Mg3CTe (#221) | PBE0@PBE | calculated minimum direct energy gap 2.084 eV